Computed values

GaBr3 adsorbed on α-cristobalite SiO2(101) with 4.9 single silanols per nm², coverage 0.61 per nm², intact; ωB97M-V//r2SCAN+rVV10 (remark: the same calculation in r2SCAN+rVV10 missed its lab check; counts from the monomer, though the vapour can be largely dimers); E_ads (negative for stable adsorption) -1.22 eV
a-InGaZnO4 at a low density of 5.24 g/cm³, O vacancy (charge +1; the missing O was bonded to 1 In and 2 Zn; nearest metals Zn at 2.0 Å, In at 2.2 Å, Zn at 2.9 Å, Ga at 3.1 Å and Ga at 3.3 Å); HSE06 (remark: not checked against measurements; a learned potential made the glass; it may ionize in a larger cell); energy relative to the average of the states with one more and one fewer electron (positive means this form is never stable) 0.13 eV
the gas-phase reaction Al(allyl)3 → Al(allyl)2 + allyl; ωB97M(2)//PBE0-D3(BJ) (remark: not checked against measurements); DH_298 (bond dissociation enthalpy) 274.2 kJ/mol
monoclinic HfO2 (P21/c), Pd on Hf's site, net spin 0 μB at charge -2 and 1 μB at charge -3; DD-r2SCAN (remark: the host also self-traps holes; such values missed their lab check); full width at half maximum of the emission band at 0 K for hole capture at charge -3 0.61 eV
rutile TiO2 with 4 Ga for Ti and 4 Sb for Ti in 8 formula units, lowest arrangement found, stress-free, space group P-421m, the ideal rutile cell's axes a ≤ b, single domain at 0 K and fixed strain; r2SCAN+rVV10 with PBEsol's Born charges and ε∞ (remark: this method missed its lab check; undoped rutile TiO2 comes out much too soft); dielectric constant along b between fields of ±1 MV/cm 13.0; electric-field-induced polarisation in the b direction under 1 MV/cm 1.07 μC/cm2; b-axis energy storage density (ESD) at 1 MV/cm 0.53 J/cm³
orthorhombic Si2Ti (Fddd, No. 70), vacancy-mediated Ga diffusion, on Si's site, paired with a vacancy of Si, axes a < b < c; PBEsol on r2SCAN geometries (remark: the same calculation in r2SCAN missed its lab check); activation energy of diffusion at a fixed vacancy concentration 0.61 eV
the gas-phase dissociation MoO2Cl(NEtMe)⁺ → MoOCl(NEtMe)⁺ + O; ωB97M-V//ωB97X-D3(BJ) (remark: not checked against measurements; the ion is at best metastable); ΔE of dissociation at 0 K 4.77 eV
ScCp3 adsorbed on hydroxylated α-Al2O3(0001), with 15.3 bridging OH per nm², coverage 0.73 per nm², intact; RPBE-D3//r2SCAN+rVV10 (remark: not checked against measurements); E_ads (negative for stable adsorption) -0.90 eV
CrB-type BV; PBEsol + Boltzmann transport (remark: the same calculation in r2SCAN missed its lab check); a-axis phonon-limited resistivity at 673 K 33.6 μΩ cm; ρph along the b axis at 673 K 23.0 μΩ cm; electrical resistivity due to phonon scattering at 673 K, current along c 23.1 μΩ cm; average electrical resistivity over crystal directions at 673 K, phonon scattering only 25.7 μΩ cm
amorphous Ga-Zn oxide (Ga:Zn = 5:1), Ga atom (neighbours O at 1.79, 1.83, 1.91 and 1.91 Å; nearest metal Ga at 2.99 Å; 2.95 Å from the defect) at interstitial H (charge 0; as H on metal; nearest metals Zn at 1.9 Å, Ga at 2.2 Å, Ga at 2.8 Å, Ga at 2.9 Å and Ga at 3.0 Å); LAK on r2SCAN geometries (remark: a learned potential made the glass; this form is never the stable one in HSE06); s-projected atomic spin population (PAW sphere) -0.001 electrons; atomic p spin population (PAW sphere) -0.002 electrons; local d spin magnetization in the PAW sphere 0.000 electrons
H interstitial in 5:1:3 (In:Ga:Zn) amorphous In-Ga-Zn oxide, mean over sites; DD-PBE0 (remark: a learned potential made the glass; not checked against measurements); depth of the (+1/-1) level below the conduction band edge with only the hydride included in charge state -1 -0.90 eV
gaseous AlF3(PMe3), name: trifluoro(trimethylphosphine)aluminium; ωB97M-V//ωB97X-D3(BJ) (remark: not checked against measurements; the ion is at best metastable; a dipole-bound anion wouldn't show in this basis); adiabatic electron affinity (anion is a weakly bound complex of fragments) -0.35 eV
cubic zinc-blende ZnO with 50% of the cations substituted by Mg, stress-free, one quasi-random Zn24Mg24O48 cell; LDA (remark: not checked against measurements); E − Ewz 31.2 meV per formula unit
clean GaN(10-10) surface, S atom (in C2H5S; bonded to C, and to Ga of the surface) of reacted EtSH (split into C2H5S (on Ga) and H (on N)), coverage 1.01 per nm²; r2SCAN on r2SCAN+rVV10 geometries (remark: other products may be lower); ground-state QTAIM charge of S -0.52 e; final-state Bader charge of S, including the core-hole charge -0.27 e; number of electrons gained by the adsorbate on core-hole formation from Bader analysis, which overestimates the charge transfer 0.34
otherwise clean Si(001)-2×1, with one P atom in the nearest like top site that isn't bonded to the site, reaction Cl* + H* → HCl(g) (recombinative desorption) at the two atoms of one dimer (Si-Cl and Si-H), 2.36 nm² cell; rev-vdW-DF2//r2SCAN+rVV10 (remark: r2SCAN+rVV10 missed its lab check on barriers; no saddle was found); energy barrier 2.69 eV
amorphous Si3N4 with 4.3 NH2 and 4.3 NH per nm², reaction N-H* + SiH(NMe2)3 → N-Si(NMe2)3* + H2 (SiH(NMe2)3 = tris(dimethylamino)silane), 1.16 nm² cell, gas at 10 Pa; transition-state theory on rev-vdW-DF2//r2SCAN+rVV10 (remark: this method missed its lab check on sticking probabilities; its edge-sharing tetrahedra may be unusually reactive; one patch of a glass that a learned potential made; the adsorbed and transition states count from slightly different forms of the surface; the slab has a lower form; with estimated vibrations); base-10 logarithm of the unimolecular rate constant from the adsorbed state in s⁻¹ at 250 °C -4.9
aqueous Si–N bond cleavage in Si(NH2)F2-NHSiH3 (Si3N4 cluster model) by H2O with the assistance of H3PO4, 3 further explicit waters, etchant at 1 mol/L, associative path; LC-ωPBE-D3(BJ)/SMD//B3LYP-D4 (remark: this method missed its lab check; probably overstates the barrier, as another protonated group would leave first; ωB97M-V's Si-N barriers are far below those from measured etch rates); largest free energy barrier at 25 °C measured from the reactants or any preceding minimum 66.2 kJ/mol; log10 k (Eyring, per bond, k in s⁻¹, 25 °C, 1 M etchant) 1.2
gamma-InSe (R3m), P on Se's site, on the 3a site with 3 In neighbours at a mean 2.65 Å, with the pure elements as reservoirs; rev-vdW-DF2 with HSE06 band edges (remark: not checked against measurements); formation energy ΔEf with the Fermi level at the center of the bandgap 1.36 eV; defect charge state q (EF at midgap) -1 e
Si–O bond-breaking reaction of water with Si(OH)2F-OSiH3 (a cluster mimicking SiO2) promoted by aqueous ethane-1,2-diamine, 3 further explicit waters, etchant at 1 mol/L, associative path; ωB97M-V/SMD//B3LYP-D4 (remark: this method missed its lab check); gas-phase electronic contribution to ΔG‡ at 25 °C 43.7 kJ/mol; continuum solvation component of the Gibbs free energy barrier at 25 °C -0.9 kJ/mol; zero-point correction to the Gibbs free energy barrier at 25 °C -6.5 kJ/mol; thermal enthalpy correction to ΔG‡ (excluding ZPE) at 25 °C -4.1 kJ/mol; entropic contribution (−TΔS‡) to the Gibbs free energy of activation at 25 °C 9.3 kJ/mol
gaseous Al(OAc)2⁻, singlet, rearranged, anion of: bis(acetato)aluminium; ωB97X-D3(BJ); stockholder (Hirshfeld) charge on Al -0.01 e
diamond-cubic Ge (Fd-3m), N on Ge's site next to S on Ge's site, at the measured lattice, charge +1, atom: S with 3 Ge at 2.40 Å, part of the defect; r2SCAN ΔSCF (remark: such values missed their lab check, which had only other elements; one k-point can split like atoms by about 0.3 eV); S 2p core-level binding energy shift relative to substitutional S on the Ge site in charge state 0 0.46 eV; initial-state contribution to the S 2p core-level shift relative to substitutional S on the Ge site in charge state 0 0.37 eV; core-hole screening contribution to the S 2p binding-energy shift with respect to substitutional S_Ge with charge 0 0.09 eV
AlH2(ads) → AlH(ads) + H(ads) on the Rh(111) surface; r2SCAN+rVV10//rev-vdW-DF2 (remark: the same calculation in rev-vdW-DF2 missed its lab check; a bond is so stretched that an adsorbate may be little more than its pieces; the slab's lower magnetic state isn't used); barrier height from the adsorbed reactant to the transition state 0.04 eV
intermediate in the aqueous cleavage of the Si-H bond of Si(SiH3)3-H (a cluster model of silicon) by HO2⁻ (keeping its O-O bond), 3 further explicit waters, etchant at 1 mol/L, associative path; at this point: adduct; ωB97M-V/SMD//B3LYP-D4; Si–H(leaving group) Wiberg bond index 0.74; IAO net charge q(Si) of the central atom 0.20 e; intrinsic atomic orbital (IAO) charge of the departing hydrogen -0.26 e; new-bond Si–O Wiberg index 0.29
Si30C10O55H30 supercell representing OSG (SiCOH) with 1 terminal methyl per 3 Si, reaction Si-O + NH3 → Si-NH2 + H-O of one molecule with one Si-O bond, mean over 3 typical bonds; r2SCAN on r2SCAN+rVV10 geometries (remark: the same calculation in r2SCAN+rVV10 missed its lab check on reaction energies; the glass is a bond-switching model); ΔEr with respect to the isolated gas molecule and the empty glass host (exothermic if < 0) 1.27 eV